Simulation summary

At the DFT (PBEsol) level, trigonal Al1 Zr1 [P3̄m1] shows a product of resistivity and electron mean free path in the ab plane of 9.455 10⁻¹⁶ Ω m² and a ρλ product along [001] of 29.87 10⁻¹⁶ Ω m².